First-principles data

At the DFT (r2SCAN) level, tetragonal Sb3O4I in P4/mmm shows an electron effective mass of 0.22 m₀. According to DFT (r2SCAN), Al3N2P in P31m has an electron effective mass of 0.26 m₀.